Simulation summary

When CsCo3O6 in No. 63 is calculated with r2SCAN, the density is 4.71 g/cm³, the energy above competing phases is -16 meV/atom and the cohesive energy is 4.57 eV/atom.

We ran r²SCAN+rVV10 on Tl3SbTe3 in No. 198 and found that its density is 7.67 g/cm³, its energy above competing phases is 17 meV/atom and its cohesive energy is 2.76 eV/atom.

We ran r2SCAN on Lu5Si4 in No. 14 and found that its density is 8.55 g/cm³, its cohesive energy is 5.27 eV/atom and its states at Fermi level is 0.449 per eV per atom. In experiments on Lu5Si4 (phase not stated), the density is 8.658 g/cm³ (X-ray).

When RbY2ThO2N2 in No. 166 is calculated with r²SCAN+rVV10, the density is 7.02 g/cm³, the cohesive energy is 6.32 eV/atom and the states at Fermi level is 0.186 per eV per atom.

We ran r2SCAN on GdV3O6 in No. 12 and found that its density is 5.60 g/cm³, its energy above competing phases is 59 meV/atom and its cohesive energy is 6.40 eV/atom.

When Ba16Ag15Sb15PH in Amm2 is calculated with HSEsol, the density is 6.48 g/cm³ and the energy above competing phases is 26 meV/atom.

We ran r2SCAN on Sr3MoO6 in No. 148 and found that its density is 4.74 g/cm³, its energy above competing phases is 27 meV/atom and its cohesive energy is 5.65 eV/atom.

When HgCdTe2 in R3m is calculated with r²SCAN+rVV10, the density is 6.80 g/cm³, the energy above competing phases is 4 meV/atom and the cohesive energy is 2.10 eV/atom.

We ran r²SCAN+rVV10 on NaAgAl2(CO3)2(OH)4 in C2/m and found that its density is 3.19 g/cm³, its energy above competing phases is 9 meV/atom and its cohesive energy is 5.08 eV/atom.

We ran r2SCAN on Li4BiCu3Sb6S14 in P3 and found that its density is 4.34 g/cm³ and its cohesive energy is 3.26 eV/atom.

We ran r2SCAN on ThHfO4 in P2/c and found that its density is 9.68 g/cm³ and its energy above competing phases is 48 meV/atom.

We ran r2SCAN on FeCoH in No. 10 and found that its density is 6.61 g/cm³, its energy above competing phases is 142 meV/atom, its cohesive energy is 3.91 eV/atom and its states at Fermi level is 0.33 per eV per atom.

When CsK2 in No. 227 is calculated with r2SCAN, the density is 1.26 g/cm³ and the cohesive energy is 0.80 eV/atom.

When In5Zr8N11 in No. 166 is calculated with r2SCAN, the density is 6.61 g/cm³, the cohesive energy is 5.94 eV/atom and the states at Fermi level is 0.191 per eV per atom.

When CuV2O6 in Pbcn is calculated with r²SCAN+U+rVV10, the density is 4.88 g/cm³ and the energy above competing phases is 11 meV/atom.

We ran r²SCAN+rVV10 on CsBiO2 in No. 15 and found that its density is 6.61 g/cm³, its energy above competing phases is -12 meV/atom and its cohesive energy is 3.74 eV/atom.

When La2Zr3Ru2SnTe in No. 129 is calculated with r2SCAN, the density is 7.32 g/cm³, the energy above competing phases is 33 meV/atom, the cohesive energy is 5.72 eV/atom and the states at Fermi level is 0.32 per eV per atom.

When KYTh2O6 in P-3m1 is calculated with r2SCAN, the density is 7.24 g/cm³, the energy above competing phases is 118 meV/atom and the cohesive energy is 6.99 eV/atom.

When Ti3Ru3PtAu in P2/m is calculated with r2SCAN, the density is 11.63 g/cm³, the energy above competing phases is 94 meV/atom, the cohesive energy is 5.88 eV/atom and the states at Fermi level is 0.44 per eV per atom.

When InAsO4 (indium arsenate) in No. 14 is calculated with r²SCAN+rVV10, the density is 5.70 g/cm³, the energy above competing phases is 51 meV/atom and the cohesive energy is 4.47 eV/atom.

When V3FePt2 in No. 123 is calculated with r2SCAN, the density is 12.27 g/cm³, the energy above competing phases is 141 meV/atom, the cohesive energy is 5.38 eV/atom and the states at Fermi level is 0.85 per eV per atom.

When K2ReO3 in Immm is calculated with r²SCAN+rVV10, the density is 4.97 g/cm³, the energy above competing phases is 128 meV/atom and the cohesive energy is 4.76 eV/atom.

When TaVO5 in No. 62 is calculated with r2SCAN, the density is 4.50 g/cm³, the energy above competing phases is -39 meV/atom and the cohesive energy is 6.67 eV/atom.

When ThP2O7 in P212121 is calculated with r2SCAN, the density is 3.87 g/cm³ and the cohesive energy is 6.23 eV/atom. In the lab, ThP2O7 (α, cubic, Pa-3) shows a density of 4.06 g/cm³ (powder).

When CoNi6N in No. 148 is calculated with r2SCAN, the density is 8.68 g/cm³, the energy above competing phases is 84 meV/atom, the cohesive energy is 4.60 eV/atom and the states at Fermi level is 0.74 per eV per atom.

When Y5AgZnBi in No. 69 is calculated with r2SCAN, the density is 6.32 g/cm³, the energy above competing phases is 0 meV/atom, the cohesive energy is 3.88 eV/atom and the states at Fermi level is 0.51 per eV per atom.

We ran r²SCAN+D4 on Sb2Te3 (antimony telluride) in No. 12 and found that its density is 6.06 g/cm³. Experimentally, Sb2Te3 (R-3m) has a density of 6.49 g/cm³.

We ran r2SCAN on ThMg34B70 in No. 175 and found that its density is 2.96 g/cm³, its energy above competing phases is 26 meV/atom, its cohesive energy is 4.91 eV/atom and its states at Fermi level is 0.22 per eV per atom.

When La3Bi5O12 in No. 4 is calculated with r²SCAN+U, the density is 7.46 g/cm³.

We ran r²SCAN+rVV10 on Hg30Be8SnTcSe40 in No. 1 and found that its density is 7.56 g/cm³, its energy above competing phases is 75 meV/atom and its cohesive energy is 2.48 eV/atom.

When Zr2PdC in No. 63 is calculated with PBEsol, the density is 8.00 g/cm³, the energy above competing phases is 43 meV/atom and the states at Fermi level is 0.59 per eV per atom.

When ZrTi2O6 in Cmc21 is calculated with r2SCAN, the density is 4.18 g/cm³, the energy above competing phases is 76 meV/atom and the cohesive energy is 6.96 eV/atom. In the lab, ZrTi2O6 (srilankite, Pbcn) shows a density of 4.77 g/cm³.